When monoclinic HgMnS2 (mercury manganese sulfide) (space group Cm) is calculated with PET-OMat-S (machine-learned potential) (remark: doubtful), the bulk modulus B is 53 GPa. We ran MACE-MPA-0+D3(BJ) (machine-learned potential) on trigonal BaCaSb4O12 (space group P-31m) (biaxial ε∥ = +0.8%, (0001) plane) and found that its atomic volume is 15 A^3/atom. When WPCl (space group P-6m2) (at 1 GPa) is calculated with PBE+D3(BJ), the atomic volume is 17 A^3/atom. We ran DFT-PBEsol on rhombohedral HgZnSSe (space group R3m) (biaxial ε∥ = +1%, (0001) plane) and found that its atomic volume is 24 A^3/atom. We ran MACE-MPA-0 (machine-learned potential) on CaSnZr2O6 (space group Pmm2) (remark: doubtful: it relaxed to a cell whose proportions differ from the given one's by over 8%) and found that its atomic volume is 15 A^3/atom. When orthorhombic intermetallic Ta4RhAl11 (space group C222) is calculated with DFT (LDA), the ρ is 7.666 g cm⁻³, the mean NN distance is 2.666 Å, the unit cell dimension a is 5.357 Å, the b lattice parameter is 8.449 Å, the c-axis length is 10.75 Å and the average Rh-site bond length (12 nearest neighbors) is 2.777 Å. We ran DFT-PBE on rhombohedral Sc3AlO6 (scandium aluminum oxide) (space group R3) and found that its total (electronic + ionic) dielectric constant is 19. When SC16 GaAs (space group Pa-3) is calculated with DFT-PBEsol, the unit cell dimension a is 6.930 Å, the ρ is 5.774 g cm⁻³ and the mean NN distance is 2.427 Å. As measured, GaAs (F-43m) has a density of 5.31 g/cm³ (crystalline).